First-principles data

According to ωB97M-V/SMD//B3LYP-D4 with no outer waters, the aqueous conversion of [La(C6H6O7)(H2O)7]⁺ (capped square antiprismatic, singlet, ligand bound by 2 carboxyl O, protonated at alcohol O and carboxyl O) to [La(C6H6O7)(H2O)5]⁺ (dodecahedral, singlet, ligand bound by 1 alcohol OH and 2 carboxyl O, protonated at carboxyl O and coordinated alcohol O) (balanced by liquid water; ligand, in any protonation state: citrate) (remark: not checked against measurements) has a standard Gibbs energy change at 25 °C of -15.9 kJ/mol.
According to rev-vdW-DF2, Si2Cl6 on the Si-precovered (16.9 atoms nm⁻²), Si-terminated tetragonal MoSi2(112) surface (1.24 nm² cell) (remark: this method missed its lab check on clean surfaces; the surface itself rearranges; the layer rearranges into a lower form than its reference; the layer has a lower arrangement that the search missed) has a surface binding energy of the adsorbate, Eb (negative if bound) of -0.66 eV and a coverage-induced change in adsorption energy from the clean surface (positive if weaker) of -0.08 eV.
At the HSE06 level, the Ni adatom on the S side of free-standing monolayer Janus 2H-WSSe (remark: such sites, shapes and spins missed their lab check) shows a h_Ni above the outer atomic plane (q = 0) of 0.95 Å and a QB(Ni) at q = 0 of 0.28 e.
According to rev-vdW-DF2, SiH(CH3)3 adsorbed on Ru(0001) precovered with 3.1 Me-amd per nm² (1.59 nm² cell, Me-amd: N,N'-dimethylacetamidinate) has a q_Bader(ads) of 0.00 e, a work function change upon adsorption, ΔΦ of -0.06 eV and a highest harmonic vibrational frequency of the adsorbate of 3012 cm^-1.
At the ωB97M-V/SMD//B3LYP-D4 level, the aqueous H2O2 etch step on an oxidized Ge nitride surface (cluster GeF3-NHGe(OH)3, Ge-N bond broken, O-O bond kept) (3 further explicit waters, etchant at 1 mol/L, associative path) (remark: this method missed its lab check) shows a relative electronic energy of the pre-reactive complex (separated reactants set to zero) of -43.0 kJ/mol, an electronic energy of the first transition state (Ge-O bond formation) relative to the separated reactants of -38.7 kJ/mol, an electronic energy of the first intermediate (adduct) relative to the separated reactants of -76.4 kJ/mol, a ΔE(TS2, H transfer) relative to separated reactants of -73.5 kJ/mol, a relative electronic energy of the second intermediate (adduct, separated reactants set to zero) of -90.7 kJ/mol and an electronic energy of TS3 (2 H transfers) relative to the separated reactants of -56.4 kJ/mol.
At the r2SCAN level, AlTi2N (P6_3/mmc, No. 194) (MAX-phase structure, in tension along [2-1-10], other stresses relaxed) shows an effective elastic modulus of the slowest sound wave at tensile strain ε = 15% of 56.0 GPa and an effective elastic modulus of the slowest sound wave at tensile strain ε = 17.5% of 32.6 GPa.
According to optB88-vdW//rev-vdW-DF2, Mo(cyclo[CCHCHCHCHCH]) adsorbed on Si-terminated Mo3Si(110) precovered with 17.7 Si per nm² (1.35 nm² cell) (remark: the same calculation in rev-vdW-DF2 missed its lab check on clean surfaces; the surface itself rearranges; the layer rearranges into a lower form than its reference; the search may have missed a lower arrangement of the layer) has a formation energy w.r.t. Mo(s) + CH4(g) + H2(g) of 5.63 eV and a coverage-induced change in adsorption energy from the clean surface (positive if weaker) of -0.23 eV.
According to LAK with a full core hole on r2SCAN geometries, an O atom (of a hydroxyl; neighbours Zn at 2.11 Å (which has 5 O), Zn at 2.13 Å (4 O), In at 2.32 Å (5 O); H at 0.989 Å; 0.99 Å from the defect) at interstitial H (charge +1; as a hydroxyl; nearest metals Zn at 2.4 Å, Zn at 2.5 Å, Zn at 2.6 Å, In at 2.7 Å and Zn at 3.0 Å) in amorphous ternary oxide containing indium and zinc in a mole ratio of 1 to 2 (remark: such values missed their lab check; a learned potential made the glass) has a chemical shift of the O K absorption edge onset vs. the same atom with the defect absent of 1.83 eV and an E_centroid(with defect) − E_centroid(without defect) for the same atom's O K-edge absorption of 1.03 eV.
According to harmonic transition-state theory on RPBE//rev-vdW-DF2, the reaction W(CH3)6* → W(CH3)5* + CH3* on Si-terminated tetragonal WSi2(112) precovered with 4.8 CH3 per nm² (1.24 nm² cell) (remark: the layer rearranges into a higher form than its reference, and a lower one may exist; may be too fast, as any rise to the separated fragments isn't counted) has a log10 γ (reaction probability per gas-phase collision with the surface, no blocking by the layer, 300 °C) of -23.4.
According to rev-vdW-DF2, the band of the Mo-Cl stretch of Cl bonded to Mo (one mode per cell) at the reacting site after the step O-MoCl4* + BEt3 → O-MoEtCl3* + BEt2Cl (earlier: MoCl5 binds at O-H and loses Cl as HCl) on low-cristobalite SiO2(101) (single-silanol coverage: 4.9 nm⁻²) (1.6 nm² cell) (remark: the product may have lower forms) has a mean length of the bonds involved in the stretch of 2.309 Å.
According to HSE06, a beryllium dopant on a gallium site paired with a gallium vacancy in gallium(III) nitride (charge -2, spin 1, about C1 symmetry, nucleus: Ga with 4 N at 1.92 to 1.97 Å, 1.92 Å from the atom with the most spin) (remark: the isotropic part lacks core polarization) has a smallest-magnitude principal value of the ⁶⁹Ga hyperfine tensor of -58.0 MHz, an intermediate-magnitude principal value of the ⁶⁹Ga hyperfine tensor of -60.5 MHz and a largest-magnitude principal value of the ⁶⁹Ga hyperfine tensor of -61.3 MHz.
At the RPBE on rescaled rev-vdW-DF2 geometries level, zirconium replacing one ruthenium atom in the topmost atomic plane of the aluminum/ruthenium-terminated (110) surface of RuAl (remark: the same calculation in rev-vdW-DF2 missed its lab check on pure metals) shows a formation energy of substitutional Zr on the Ru site (referenced to the elemental solids) of -0.64 eV and an E_seg (vs. equivalent site 4.2 Å deep, negative when this site is preferred) of -0.96 eV.
At the HISS level, the C_N substitutional defect near the Al2O3/GaN(0001) interface (1.5 Å into the GaN from interface 1, the Ga face, (0001), of GaN against Al2O3) (remark: one site in one model; a metastable level in HSE06; includes a wider rearrangement of the stack; the same calculation in HSE06 missed its lab check) shows an Et − Ev (+2/+1), GaN of 1.69 eV.
At the HSE06 on r2SCAN+rVV10 geometries level, polar orthorhombic (Pca21) ZrO2 with Zn on 3.12% of the cation sites and compensating vacancies on 1.56% of the O sites ((111) film at -2% biaxial strain, one quasi-random Zr31ZnO63 cell, uniform polarization reversal with oxygen crossing the cation planes, through Pbcm) (remark: not checked against measurements) shows a barrier height for polarization switching of 139.9 meV per formula unit.
At the r2SCAN on HSE06 geometries level, Ni on Hf's site in HfSiO4 (I41/amd) (charge -2, spin 1, about C2v symmetry, nucleus: O with 1 Si at 1.61 Å, 1 Hf at 2.16 Å and 1 Ni at 2.20 Å, 2.2 Å from the atom with the most spin, mean of 2 alike) (remark: the sign means little, as η is near 1) shows a ¹⁷O quadrupolar coupling constant CQ of -2.66 MHz.
At the rev-vdW-DF2 with HSE06 band edges level, an aluminum dopant on a cadmium site in cadmium telluride (with the pure elements as reservoirs) (remark: not checked against measurements) shows a defect formation energy at mid-gap of -0.20 eV and a lowest-formation-energy charge state at midgap of 1 e.